Simulation summary

interstitial H near the interface of amorphous SiO2 on amorphous InGaZnO4 (0.3 Å into the amorphous SiO2 from interface 2, bonded to 1 O at charge +1, bonded to 1 In + 1 Zn at charge -1, Fermi level at the VBM of amorphous InGaZnO4, against H2 molecules) was studied in HISS (remark: one site in one model; its depth differs with its charge; not checked against measurements), where its formation energy (charge +1) equals -3.59 eV.